[r2SCAN+rVV10] ZrInBi₂ (P4/mmm, tetragonal): ε′(633 nm) = -8.8, Im(ε) at 633 nm = 21